Simulation summary

According to DFT (r2SCAN), PdPtCu2 intermetallic (R3m) has a CIE L* of 83, an a* (CIELAB colour) of 1, a b* of 3 and a CIELAB chroma of 3. According to DFT (r2SCAN), Pt3In2Ga2 intermetallic (C2/m) has a CIE L* of 80, an a* (CIELAB colour) of 1, a b* of 9 and a CIELAB chroma of 9.